Simulation summary

compound & space group & measured & functional & remark & magnetic moment [μB per atom] \\
\hline
Be$_{2}$CuIr & Fm$\bar{3}$m, no. 225 & - & DFT-r2SCAN & - & 0.0 \\
SnRh$_{4}$Co$_{4}$Mn$_{4}$Sb$_{3}$ & Cmmm, no. 65 & - & DFT-r2SCAN & - & 1.4 \\
Na4Pt6Ga7 & Im-3m & - & DFT-r2SCAN & - & 0.0 \\
CaCo2Si2 & Pnma & - & DFT-r2SCAN & - & 0.0 \\
CrGa$_{20}$Y$_{11}$O$_{48}$ & C2, no. 5 & - & r2SCANh & the magnetic order is undecided & 0.0 \\
Sn$_{5}$Pt$_{4}$ & P6$_{3}$/mmc, no. 194 & - & DFT-r2SCAN & - & 0.0 \\
AlFeO$_{3}$ & C2/m, no. 12 & AlFeO3 (orthorhombic, Pna21): saturation moment per atom 0.08 μB (powder, approximate, spontaneous magnetization per Fe) & r2SCAN+U & - & 0.0 \\
V$_{3}$YO$_{6}$ & C2/m, no. 12 & - & DFT-r2SCAN & - & 0.0 \\
TiRe2O6 & Pbcn & - & r2SCAN+U & - & 0.0 \\
Ga$_{3}$CdLa$_{4}$ & Cm, no. 8 & - & DFT-r2SCAN & - & 0.0 \\
Mo$_{3}$Mn$_{2}$Cu$_{2}$O$_{12}$ & P2$_{1}$2$_{1}$2$_{1}$, no. 19 & - & r2SCAN+U & - & 0.0 \\
NiYGe & P6$_{3}$/mmc, no. 194 & - & DFT-r2SCAN & - & 0.1 \\